First-principles data

crystal & symmetry & system & functional & remark & result \\
\hline
Li3NbO4 & P2/c & V_O, 4g site at (0.26, 0.14, 0.02) & r²SCAN with HSE06 band edges & - & photoluminescence linewidth at 300 K for recombination of a valence-band hole with the defect in charge state +1 0.77 eV \\
Pt2SnS6 & C2/m & V_S, 4i site at (0.33, 0, 0.9) & r²SCAN+rVV10 with HSE06 band edges & further charges may be stable & photoluminescence linewidth at 300 K for recombination of a valence-band hole with the defect in charge state 0 0.32 eV \\
potassium silver oxide KAgO & #139 & Nd-on-Ag substitution & r²SCAN with HSE06 band edges & further charges may be stable & photoluminescence linewidth at 300 K for recombination of a valence-band hole with the defect in charge state +1 0.49 eV \\
CaSc2O4 & Fd-3m & N_O & r²SCAN with HSE06 band edges & further charges may be stable & spectral width of the emission at T = 300 K (e⁻ capture, initial q = 0) 0.68 eV \\